First-principles data

At the PBEsol0 level, RbScSe2 in R3m shows a calculated Eg of 3.1 eV.

At the HSE06 hybrid DFT level, Mo2NiPt in P2/m (2/2 superlattice) shows a calculated Eg of 0.0 eV.